DFT results

Compound, Symmetry, Case, Functional, Computed VBM–CBM gap [eV]
PbGe2SSe2, "Imm2, no. 44", -, HSE06, 0.73
NiAuAl4, P3m1, -, HSE06, 0.00
Ga2STe2, "Imm2, no. 44", "(100)-plane biaxial strain: +1.5%, cell clamped out of plane", DSH, 2.68
Cd4AsSe2I, "Aem2, no. 39", -, B1WC, 0.76
Cr3WTa4N4, "Amm2, no. 38", -, PBEsol, 0.00
C15Bi2O15W3, "P-1, no. 2", under 0.5 GPa, LDA, 2.03
Ru4LaCaGe4, "P4/mmm, no. 123", -, HSE03, 0.00
C4H12F4O2S2Sn2, "P-1, no. 2", under 1.5 GPa, HSE06+D3(BJ), 5.04
VNb3, "Cmcm, no. 63", -2% uniaxial strain parallel to [001], BEEF-vdW, 0.00
LaAu6Si2, P4/mmm, +1.6% biaxial strain in the (001) plane, r2SCAN+rVV10, 0.00
Zr2Ti4GeAs2, Amm2, at 1.5 GPa, r2SCAN, 0.00
GaMnTaC, "P-6m2, no. 187", -, PBEsol+DMFT, 0.00